First-principles data

DFT-r2SCAN run on LiTaS3 (space group #12) finished: electron density of states mass = 2.1 m_e, effective density of conduction states at 300 K = 7.6e+19 per cm³, distance to the next conduction band = 0.02 eV, hole mass = 0.78 m_e, hole density of states mass = 2.0 m_e, effective density of valence states at 300 K = 7.1e+19 per cm³
r2SCAN+rVV10 run on C5H3BrN2S (space group #14) finished: electron density of states mass = 7.3 m_e, effective density of conduction states at 300 K = 4.9e+20 per cm³, distance to the next conduction band = 0.00 eV, hole mass = 8.5 m_e, hole density of states mass = 11 m_e, effective density of valence states at 300 K = 9e+20 per cm³
DFT-r2SCAN run on TlPO4 (thallic phosphate) (space group #63) finished: electron density of states mass = 0.34 m_e, effective density of conduction states at 300 K = 4.9e+18 per cm³, distance to the next conduction band = 2.99 eV, hole mass = 1.8 m_e, hole density of states mass = 1.8 m_e, effective density of valence states at 300 K = 5.9e+19 per cm³
r2SCAN+rVV10 run on BiMnSe2Cl (space group C2/m) finished: electron density of states mass = 0.43 m_e, effective density of conduction states at 300 K = 7.1e+18 per cm³, distance to the next conduction band of its spin = 0.43 eV, hole mass = 0.70 m_e, hole density of states mass = 1.8 m_e, effective density of valence states at 300 K = 5.9e+19 per cm³
DFT-r2SCAN run on Ag4CdSi2S7 (space group #9) finished: electron density of states mass = 0.24 m_e, effective density of conduction states at 300 K = 3e+18 per cm³, distance to the next conduction band = 0.90 eV, hole mass = 1.4 m_e, hole density of states mass = 2.5 m_e, effective density of valence states at 300 K = 1e+20 per cm³
r2SCAN+U run on KNa2CrO4 (space group I222) finished: electron density of states mass = 4.1 m_e, effective density of conduction states at 300 K = 2.1e+20 per cm³, distance to the next conduction band of its spin = 0.83 eV, hole mass = 14 m_e, hole density of states mass = 13 m_e, effective density of valence states at 300 K = 1.1e+21 per cm³
r2SCAN+rVV10 run on C18H32N4O4 (space group #2) finished: electron density of states mass = 11 m_e, effective density of conduction states at 300 K = 9.4e+20 per cm³, distance to the next conduction band = 0.10 eV, hole mass = 11 m_e, hole density of states mass = 14 m_e, effective density of valence states at 300 K = 1.3e+21 per cm³
r2SCAN+rVV10 run on Sr8CaP6 (space group #148) finished: electron density of states mass = 0.73 m_e, effective density of conduction states at 300 K = 1.6e+19 per cm³, distance to the next conduction band = 0.28 eV, hole mass = 0.51 m_e, hole density of states mass = 0.76 m_e, effective density of valence states at 300 K = 1.7e+19 per cm³